## (101)-oriented α-cristobalite SiO2 with 4.9 single surface silanol groups per square nanometer, etch step (*O)3SnF + H2O(g) → (*O)2SnF(OH)···*OH (H2O adding across the Sn-O back bond; Sn in place of the reacting Si atom), 1.63 nm² cell
HSE06-D3(BJ)//r2SCAN+rVV10 with a CCSD(T) cluster correction results
remark: not checked against measurements
reactant adsorption energy (negative if bound): -0.87 eV
product energy relative to the separated reactants: -0.54 eV

## hydrogen-covered silicon (111) surface, reaction SiH4(g) + H* → SiH3* + H2(g) (exchange with a surface group; the molecule's Si atom gives one of its own H atoms to the leaving group, and takes the surface's) at a surface Si atom, 1.15 nm² cell
r2SCAN+rVV10 results
remark: not checked against measurements
adsorption energy before reaction (negative if bound): -0.12 eV
E(separated products) − E(separated reactants): -0.18 eV
product-complex energy relative to the separated reactants (products adsorbed, not yet desorbed): -0.20 eV
product desorption energy: 0.02 eV